DFT results

According to WC, CuSbTe2 (space group Cmmm, no. 65) has a heat of formation of 0.1 eV/atom. At the HSE06 level, InRh3Zn2 (space group P4/mmm, no. 123) shows a heat of formation of -0.6 eV/atom. At the PET-OMAD-S (machine-learned potential) level, Ta11W (space group Cmmm, no. 65) shows a heat of formation of 0.0 eV/atom. At the r2SCAN level, CsInSe3 (space group Cc, no. 9) shows a heat of formation of -0.9 eV/atom. At the WC level, AlPSeZn (space group R3m, no. 160) shows a heat of formation of -0.6 eV/atom. At the optPBE-vdW level, MgSc2SnO6 (space group P-6m2) shows a heat of formation of -2.9 eV/atom. According to PBEsol, Cs3RbK2Bi2 (space group P3m1) has a heat of formation of -0.4 eV/atom. According to HSE06, ordered Cd0.75Zn0.25 (space group Fm-3m, no. 225) (remark: doubtful: it includes the strain energy of another functional's geometry) has a heat of formation of 0.1 eV/atom.